First-principles data

* CrCo3 (space group P6_3/mmc, No. 194), (0001)-oriented surface, slab thickness = 7.8 Å: DFT (PBEsol) (remark: doubtful) surface energy 2.92 J/m2